monoclinic LiZnBeAlS4 (Pc, #7) was studied in G0W0 with spin-orbit coupling, where its theoretical bandgap energy equals 5.24 eV.